r2SCAN gives tetragonal BaMg₆Cd₂ in P4/mmm a reflectance (450 nm) of 78 %, a reflectance (550 nm) of 72 %, a reflectance (633 nm) of 74 % and a reflectance (650 nm) of 75 %.

r2SCAN predicts that Ag6Au5 in C2/m has a permittivity at 633 nm (ε1) of -14 and a permittivity at 633 nm (ε2) of 6.0.